DFT results

HSE06 gives hexagonal Sc$_{2}$NbB$_{6}$ (P6/mmm) (remark: doubtful: it includes the strain energy of another functional's geometry) a formation energy of -1.0 eV/atom. PET-OMat-S+D3(BJ) (machine-learned potential) gives tetragonal CsLiHgSe$_{2}$ (I$\bar{4}$m2) a formation energy of -0.9 eV/atom. LDA gives rhombohedral Ir$_{4}$P$_{4}$TeS$_{3}$ (R3) a formation energy of -0.7 eV/atom. PBEsol predicts that orthorhombic Ta$_{2}$NbPt$_{3}$Al$_{6}$ (Cmmm) has a formation energy of -0.6 eV/atom. HSE06 predicts that SiGeO4 (Pnc2) has a formation energy of -2.2 eV/atom. MS0 gives PtCuAl4 (R-3m) a formation energy of -0.6 eV/atom. mBEEF predicts that AgCuCdSiTe4 (I-4) has a formation energy of -0.2 eV/atom. LDA gives orthorhombic Ga$_{3}$AlBP$_{5}$ (Imm2) a formation energy of -0.3 eV/atom. WC predicts that rhombohedral BaSrPtGe (R3m) has a formation energy of -0.7 eV/atom. HSE06 gives rhombohedral Mo$_{4}$C$_{3}$ (R3m) (remark: doubtful: it includes the strain energy of another functional's geometry) a formation energy of 0.0 eV/atom. BEEF-vdW gives WGa2 (R-3m) a formation energy of 0.6 eV/atom. PET-OMAD-S (machine-learned potential) gives cubic CuBC$_{4}$N$_{4}$ (P$\bar{4}$3m) a formation energy of 0.2 eV/atom. HSE06 predicts that Ca10CuAg (I4/mmm) has a formation energy of 0.0 eV/atom. PBEsol gives tetragonal Mg$_{2}$WPt$_{3}$ (P4/mmm) a formation energy of -0.6 eV/atom. r²SCAN gives monoclinic Fr$_{2}$Cs$_{3}$NaH$_{6}$ (Cm) a formation energy of -0.2 eV/atom. vdW-DF2 predicts that SrNiCl6 (R-3m) has a formation energy of -1.4 eV/atom. PET-OMat-S (machine-learned potential) predicts that rhombohedral NaAsSe$_{2}$ (R$\bar{3}$m) has a formation energy of -0.5 eV/atom. PBEsol predicts that Ba4SnSiO8 (Pm) has a formation energy of -2.6 eV/atom. PBEsol gives orthorhombic Pb$_{3}$Ge$_{2}$Se$_{2}$Te$_{3}$ (Imm2) a formation energy of -0.3 eV/atom. r2SCAN+SOC predicts that Sr2Mg4Pt2SnPb (Amm2) has a formation energy of -0.6 eV/atom. OFR2 gives tetragonal ZrAuGa$_{2}$ (P4/mmm) a formation energy of -0.5 eV/atom. vdW-DF-cx predicts that orthorhombic CaInICl$_{2}$ (Cmc2$_{1}$) has a formation energy of -1.9 eV/atom. r²SCAN predicts that trigonal TaTi$_{5}$C$_{4}$Si$_{2}$ (P3m1) has a formation energy of -0.9 eV/atom. r²SCAN gives rhombohedral CdHg$_{6}$Se$_{5}$Te$_{2}$ (R3m) a formation energy of -0.3 eV/atom.